Calculated properties

ZB AlN containing 25% magnesium and 25% tin (cation basis), 0 GPa, Al24Mg12Sn12N48 quasirandom supercell, single configuration by r2SCAN+rVV10 (remark: not checked against measurements) → energy referenced to the wurtzite polymorph 28.6 meV per formula unit
zinc blende Zn0.67Mg0.33O with uncompensated vacancies on 4.17% of the O sites, 0 GPa, Zn32Mg16O46 quasirandom supercell, single configuration by HSE06 on r2SCAN+rVV10 geometries (remark: not checked against measurements) → energy referenced to the wurtzite polymorph 33.1 meV per formula unit
Ca-doped rocksalt ZnO with 16.7% of the cation sites substituted, 0 GPa, Zn40Ca8O48 quasirandom supercell, single configuration by PBEsol (remark: the same calculation in r2SCAN+rVV10 missed its lab check) → energy referenced to the wurtzite polymorph 143.2 meV per formula unit
layered hexagonal (held flat) GaN with Li on 12.5% of the cation sites and Zr on 25% of the cation sites, stress-free, one quasi-random Ga30Zr12Li6N48 cell by r2SCAN (remark: not checked against measurements) → energy referenced to the wurtzite polymorph 154.3 meV per formula unit
cubic rocksalt (B1) AlN with magnesium and zirconium substituting 12.5% and 12.5% of the cations, respectively, 0 GPa, Al36Mg6Zr6N48 quasirandom supercell, single configuration by r2SCAN+rVV10 (remark: this method missed its lab check) → energy referenced to the wurtzite polymorph 233.3 meV per formula unit
ZB GaN containing 12.5% beryllium and 12.5% germanium (cation basis), 0 GPa, Ga36Be6Ge6N48 quasirandom supercell, single configuration by LDA (remark: not checked against measurements) → energy referenced to the wurtzite polymorph -17.3 meV per formula unit
sphalerite-type ZnS with Mg occupying 8.33% of the cation sublattice, 0 GPa, Zn44Mg4S48 quasirandom supercell, single configuration by HSE06 on r2SCAN+rVV10 geometries (remark: not checked against measurements) → energy referenced to the wurtzite polymorph -1.7 meV per formula unit
cubic rocksalt (B1) GaN with magnesium and molybdenum substituting 6.25% and 2.08% of the cations, respectively, 0 GPa, Ga44Mg3MoN48 quasirandom supercell, single configuration by PBEsol (remark: the same calculation in r2SCAN+rVV10 missed its lab check) → energy referenced to the wurtzite polymorph 728.3 meV per formula unit
planar-constrained hexagonal h-AlN with 12.5% of the cations replaced by Ga and 12.5% by Gd, 0 GPa, Al36Ga6Gd6N48 quasirandom supercell, single configuration by HSE06 on r2SCAN+rVV10 geometries (remark: not checked against measurements) → energy referenced to the wurtzite polymorph 263.4 meV per formula unit
cubic rocksalt (B1) GaN with magnesium and germanium substituting 16.7% and 16.7% of the cations, respectively, 0 GPa, Ga32Mg8Ge8N48 quasirandom supercell, single configuration by r2SCAN (remark: the same calculation in r2SCAN+rVV10 missed its lab check) → energy referenced to the wurtzite polymorph 709.9 meV per formula unit
planar-constrained hexagonal h-ZnO with 4.17% of the cations replaced by Co, 0 GPa, Zn46Co2O48 quasirandom supercell, single configuration by HSE06 on r2SCAN+rVV10 geometries (remark: not checked against measurements; a structure has almost no gap, so the k-mesh may be too coarse) → energy referenced to the wurtzite polymorph 132.2 meV per formula unit
ZB AlN containing 4.17% zinc and 4.17% germanium (cation basis), 0 GPa, Al44Zn2Ge2N48 quasirandom supercell, single configuration by r2SCAN (remark: not checked against measurements) → energy referenced to the wurtzite polymorph 50.6 meV per formula unit
zinc blende ZnS with Mg on 25% of the cation sites, stress-free, one quasi-random Zn36Mg12S48 cell by r2SCAN+rVV10 (remark: not checked against measurements) → energy referenced to the wurtzite polymorph 0.0 meV per formula unit
layered hexagonal (held flat) ZnO with Na on 4.17% of the cation sites and B on 4.17% of the cation sites, stress-free, one quasi-random Zn44Na2B2O48 cell by PBEsol (remark: not checked against measurements) → energy referenced to the wurtzite polymorph 137.1 meV per formula unit
cubic rocksalt (B1) AlN with boron and lanthanum substituting 4.17% and 4.17% of the cations, respectively, 0 GPa, Al44B2La2N48 quasirandom supercell, single configuration by LDA (remark: the same calculation in r2SCAN+rVV10 missed its lab check) → energy referenced to the wurtzite polymorph 320.0 meV per formula unit
ZB Al0.75Sc0.25N containing 2.08% magnesium and 2.08% silicon (cation basis), 0 GPa, Al34Sc12SiMgN48 quasirandom supercell, single configuration by r2SCAN+rVV10 (remark: not checked against measurements) → energy referenced to the wurtzite polymorph 102.2 meV per formula unit